Simulation summary

- beta-cristobalite SiO2 (I-42d): PBEsol lattice constant a 4.979 Å, lattice constant c 7.339 Å, density 2.194 g/cm³, mean distance to the nearest neighbour 1.621 Å, shortest distance between two atoms 1.621 Å [measured: a = 5.07, c = 7.17 Å (β-cristobalite); SiO2 (phase not stated): density = 2.65 g/cm³ (crystalline)]
- tetragonal Cd2ZnSSe2 (I-4m2), neutral missing Se atom, supercell of 30 atoms: r2SCAN mean outward shift of the defect site's first shell of neighbours -0.085 Å, largest shift of a host atom 0.730 Å
- monoclinic HfSn2S5Se (Cm): HSE06@PBE calculated band gap 1.39 eV
- trigonal HfSiC2 (P3m1), P replacing C (site 6 of 6), with 5.56% phosphorus: PBEsol calculated widest gap near the Fermi level 0.674 eV, calculated gap between filled and empty levels 0.000 eV
- Li4CuFeCl8 (C2/m), Zn substituting for Li (site 2 of 2), 1 in 8: r2SCAN (remark: doubtful: it includes the strain energy of another functional's geometry) substitution energy 1.62 eV
- hexagonal MgZnSe2(10-10) surface (P6_3mc), 3.6 Å thick: PBE ionization potential 5.96 eV
- orthorhombic Nb2AsP (Imm2): SevenNet-l3i5 (machine-learned potential) energy of formation -0.85 eV per atom
- tolbachite (CuCl2) (C2/m), sheet, 1 layer: LDA+U largest spin moment on one atom 0.549 μB